Calculated properties

We ran HSEsol on a sheet of ZrSeTe (two layers, turned 180°, Te over Zr) (remark: doubtful) and found that its ionization potential is 5.77 eV.
When a nanosheet of InTe (two layers, parallel, Te over Te) is calculated with PBE+D3(BJ), the ionization potential is 5.19 eV.
When a nanosheet of SnSe2 (two layers, turned 180°, Se over Se) is calculated with PBE+D3(BJ), the ionization potential is 5.93 eV.
When a nanosheet of WSeTe (two layers, parallel, Te over Se) is calculated with PBE+D3(BJ) (remark: doubtful), the ionization potential is 5.26 eV.
We ran DFT-LDA on a nanosheet of AsSbSe2Te (two layers, turned 180°, Se over As) (remark: doubtful) and found that its ionization potential is 5.32 eV.
We ran DFT-LDA on a sheet of Bi2Te3 and found that its ionization potential is 5.57 eV.
When a nanosheet of WS2 (two layers, parallel, S over W) is calculated with DFT-LDA (remark: doubtful), the ionization potential is 5.20 eV.
We ran DFT-LDA on a nanosheet of WSe2 (two layers, parallel, Se over Se) and found that its ionization potential is 5.35 eV.
When a sheet of ZrS2 (two layers, turned 180°, S over a deeper S) is calculated with PBE+D3(BJ), the ionization potential is 6.35 eV.
When a nanosheet of BiSbTe3 (two layers, turned 180°, Te over Te) is calculated with HSE06 hybrid DFT (remark: doubtful), the ionization potential is 5.15 eV.
When a nanosheet of InGaSSe (two layers, turned 180°, Se over Ga) is calculated with revPBE+D3(BJ), the ionization potential is 5.77 eV.
We ran HSE06 hybrid DFT on a nanosheet of BiSbSe3 (two layers, turned 180°, Se over Se) (remark: doubtful) and found that its ionization potential is 5.86 eV.